{"compound": "ScZrCu2As3", "space_group": "P21/m", "method": "DFT-r2SCAN", "ρ_calc [g/cm3]": 6.40, "energy relative to the most stable decomposition products [meV atom⁻¹]": 1, "cohesive energy Ec [eV atom⁻¹]": 4.60, "total density of states (TDOS) at EF [per eV per atom]": 0.14}
{"compound": "orthorhombic strontium niobium selenide SrNb2Se4", "space_group": "Pbcn", "method": "r2SCAN+rVV10", "ρ_calc [g/cm3]": 5.86, "energy relative to the most stable decomposition products [meV atom⁻¹]": 41, "cohesive energy Ec [eV atom⁻¹]": 5.14}
{"compound": "NiV2O6", "space_group": "Pmma", "method": "r2SCAN+U", "ρ_calc [g/cm3]": 3.63, "energy relative to the most stable decomposition products [meV atom⁻¹]": 29}
{"compound": "monoclinic ordered Cs0.5K0.5Si", "space_group": "C2/c", "method": "r2SCAN+rVV10", "ρ_calc [g/cm3]": 2.71, "energy relative to the most stable decomposition products [meV atom⁻¹]": 21, "cohesive energy Ec [eV atom⁻¹]": 2.98}
{"compound": "RbCu4P2", "space_group": "R-3m", "method": "DFT-r2SCAN", "ρ_calc [g/cm3]": 5.53, "energy relative to the most stable decomposition products [meV atom⁻¹]": 3, "cohesive energy Ec [eV atom⁻¹]": 3.55, "total density of states (TDOS) at EF [per eV per atom]": 0.23}
{"compound": "rhombohedral bismuth telluride BiTe2", "space_group": "R-3m", "method": "rev-vdW-DF2", "ρ_calc [g/cm3]": 7.63, "total density of states (TDOS) at EF [per eV per atom]": 0.908}
{"compound": "As2Te2Se", "space_group": "R-3m", "method": "r2SCAN+D4", "ρ_calc [g/cm3]": 5.99, "energy relative to the most stable decomposition products [meV atom⁻¹]": 5}
{"compound": "monoclinic rubidium manganese tungsten oxide Rb6MnW2O12", "space_group": "C2/m", "method": "r2SCAN+U", "ρ_calc [g/cm3]": 4.48, "energy relative to the most stable decomposition products [meV atom⁻¹]": 10}
{"compound": "monoclinic gallium titanium oxide GaTiO3", "space_group": "C2/m", "method": "DFT-r2SCAN", "ρ_calc [g/cm3]": 4.96, "energy relative to the most stable decomposition products [meV atom⁻¹]": 117, "cohesive energy Ec [eV atom⁻¹]": 5.80}
{"compound": "orthorhombic gold aluminum oxide Au5Al6O12", "space_group": "Amm2", "method": "DFT-r2SCAN", "ρ_calc [g/cm3]": 8.74, "energy relative to the most stable decomposition products [meV atom⁻¹]": 48, "cohesive energy Ec [eV atom⁻¹]": 5.30}
{"compound": "NaTh2S3", "space_group": "P-3m1", "method": "DFT-r2SCAN", "ρ_calc [g/cm3]": 6.78, "energy relative to the most stable decomposition products [meV atom⁻¹]": -16, "cohesive energy Ec [eV atom⁻¹]": 5.63, "total density of states (TDOS) at EF [per eV per atom]": 0.29}
{"compound": "monoclinic cesium gallium aluminum selenide Cs2GaAlSe4", "space_group": "C2/c", "method": "DFT-r2SCAN", "ρ_calc [g/cm3]": 4.36, "energy relative to the most stable decomposition products [meV atom⁻¹]": 6, "cohesive energy Ec [eV atom⁻¹]": 3.52}
{"compound": "tetragonal intermetallic TmTa2Pt15Sn2", "space_group": "I4/mmm", "method": "DFT-r2SCAN", "ρ_calc [g/cm3]": 19.02, "energy relative to the most stable decomposition products [meV atom⁻¹]": 6, "total density of states (TDOS) at EF [per eV per atom]": 0.17}
{"compound": "anti-bixbyite cadmium nitride", "system": "NM calculation", "method": "r2SCAN+rVV10", "ρ_calc [g/cm3]": 7.71, "cohesive energy Ec [eV atom⁻¹]": 2.33, "total density of states (TDOS) at EF [per eV per atom]": 0.02, "measured": "Cd3N2 (Ia-3): density 7.67 g/cm³"}
{"compound": "Ba6RuO8", "space_group": "I4/mmm", "method": "DFT-r2SCAN", "ρ_calc [g/cm3]": 6.28, "energy relative to the most stable decomposition products [meV atom⁻¹]": 1, "cohesive energy Ec [eV atom⁻¹]": 5.29, "total density of states (TDOS) at EF [per eV per atom]": 0.10}
{"compound": "tetragonal B1 C2 Sc2", "space_group": "I4/mmm", "method": "DFT-r2SCAN", "ρ_calc [g/cm3]": 3.50, "energy relative to the most stable decomposition products [meV atom⁻¹]": -21, "cohesive energy Ec [eV atom⁻¹]": 6.59, "total density of states (TDOS) at EF [per eV per atom]": 0.35}